Calculated properties

| formula | symmetry | case | theory | remark | result |
|---|---|---|---|---|---|
| C GB diffusion, Σ5 (001) twist boundary in fcc Ir | - | - | RPBE | the same calculation in r2SCAN missed its lab check | energy of the substitutional C above the most stable state of C there 0.52 eV; energy of the interstitial C above the most stable state of C there 0.00 eV |
| MnP-type NiSi(010) / N-terminated rock-salt TaN(111) (7 atomic planes) / MnP-type NiSi(010) junction | - | listed from the bottom up, matched at 3:10:3 surface cells, strained by up to 2.3%, each crystal's close-packed rows turned from the last one's by 7° then 7° | RPBE | the same calculation in r2SCAN missed its lab check; an idealized interface; a layer is distorted or partly rebuilt; counted to the lower form of the bare face | work of adhesion (between the lower NiSi and the TaN) 0.88 J/m² |
| amorphous oxide of In and Ga in the atomic ratio 1:5 | - | O atom (bonded to 3 Ga at 1.85 to 1.94 Å), defect-free, quenched sample 3 | LAK on r²SCAN geometries | such values missed their lab check; a learned potential made the glass | quadrupole coupling C_Q of ¹⁷O 5.81 MHz |
| the gas-phase ligand exchange GaH2(C2H5) + BH3 → GaH3 + BH2CH2CH3 | - | - | PW6B95-D3(BJ)//ωB97X-D3(BJ) | not checked against measurements | reaction enthalpy at 298 K -29.9 kJ/mol |
| monoclinic ZrO2 | P21/c | Ga on Zr's site next to a vacancy of O, in its lowest form at each charge | r2SCAN | its two charges lie on unlike sites or axes; not checked against measurements | transition level above valence band (+1/-1) 2.98 eV; pressure coefficient of the transition level's height above the valence band (+1/-1) 11 meV/GPa; pressure coefficient of the transition level's depth below the conduction band (+1/-1) -10 meV/GPa |
| reaction Rh(EtCp)(cod)* + O* → Rh(cyclo[C(CHCH3)CHCHCHCH])(cod)* + OH* on Rh(211) | - | cod: 1,5-cyclooctadiene | r²SCAN+rVV10//rev-vdW-DF2 | this method puts whole depositions too far uphill; an adsorbate's ring lies on the surface, and has nearly left its metal; a bond is so stretched that an adsorbate may be little more than its pieces; the slab's lower magnetic state isn't used | reaction energy (each species adsorbed separately) -1.45 eV |
| reaction RuCl2(CO)3 (gas) + 5/3 Al(CH3)3 (gas) → RuAl (solid) + 2/3 AlCl3 (gas) + 5/2 C2H6 (gas) + 3 CO (gas) | - | - | CCSD(T) with measured sublimation enthalpies and rev-vdW-DF2's formation energy of the solid | - | reaction enthalpy at 298 K -3.67 eV |
| bare Cu(100) substrate | - | ordered monolayer of the phosphonic acid C2H7O3P (R-PO(OH)2 → RPO3H* + ½ H2, R = ethyl), 4.51 molecules per nm², 2 per cell | r²SCAN+rVV10 on rev-vdW-DF2 geometries | this kind of calculation missed its lab check; such changes were mostly too negative | change in work function on coating -0.99 eV |
| single Zr atom adsorbed on Ru(10-10) | - | - | transition-state theory on PBEsol | the same calculation in r2SCAN+rVV10 missed its lab check on barriers; only a scale, as the barrier is under 3 kT | rate per path of hopping in the easiest direction (25 °C) 1.2e+11 s⁻¹; rate per path of hopping in the easiest direction (100 °C) 1.9e+11 s⁻¹; rate per path of hopping in the easiest direction (250 °C) 3.2e+11 s⁻¹; rate per path of hopping in the easiest direction (400 °C) 4.3e+11 s⁻¹ |
| magnesium zinc selenide (MgZn7Se8) | F-43m | point defect O_{i}, an ordered alloy | HSE06 | a further charge may be stable; a lower state may be missing; this method missed its lab check | highest stable charge 0.00 e; lowest stable charge -2 e |
| amorphous oxide of Ga and Zn in the atomic ratio 5:1 | - | O atom (bonded to 2 Ga and 1 Zn at 1.81 to 1.96 Å), defect-free, quenched sample 6 | LAK on r²SCAN geometries | such values missed their lab check; a learned potential made the glass | quadrupole coupling C_Q of ¹⁷O 4.94 MHz |
| product complex of the gas-phase protolysis Al(N(CH3)2)3 + PH3 → Al(N(CH3)2)2(PH2) + HN(CH3)2 | - | singlet | ωB97M-V//ωB97X-D3(BJ) | not checked against measurements | enthalpy at 298 K relative to the separated reactants -69.6 kJ/mol |